DFT results

[r²SCAN] ordered Ga0.5Al0.5Sb (#160): mass density = 4.84 g cm⁻³, energy relative to competing phases = 2 meV per atom, crystal binding energy relative to isolated atoms = 3.13 eV atom⁻¹
[r2SCAN+rVV10] MgZn3Te4 (P-4m2), (100) surface: surface energy per unit area = 0.44 J/m^2